Computed values

Q: What does DFT-r2SCAN give for monoclinic InGa₂P₃ [#8]?
A: The hole mass (harmonic mean over directions) is 0.288 m_e.